First-principles data

Rh$_2$SbSn (Pmc2$_1$) by r²SCAN+rVV10 => bulk modulus 152 GPa
BaMo3O10 (P21/c) by r²SCAN+U => bulk modulus 51 GPa
GeOTi$_3$ (Cmcm) by r2SCAN => bulk modulus 176 GPa
CaHf$_3$N$_4$ (R$\bar{3}$m) by r2SCAN => bulk modulus 225 GPa
MgCd2Te3 (Imm2) by r2SCAN => bulk modulus 39 GPa
Ge$_6$Rh$_7$Ti$_4$ (Im$\bar{3}$m) by r2SCAN => bulk modulus 193 GPa
MgTe$_2$Zn (Pmn2$_1$) by r²SCAN+rVV10 => bulk modulus 45 GPa
Cu$_3$Zr (Pmmn) by r2SCAN => bulk modulus 144 GPa